{"formula": "orthorhombic SSeZr3", "sg": "Cmcm, orthorhombic", "xc": "LDA", "remark": "doubtful: it includes the strain energy of another functional's geometry", "mixing energy relative to Zr3Se2 and Zr3S2 in the I4/mmm structure [meV per atom]": 19.34}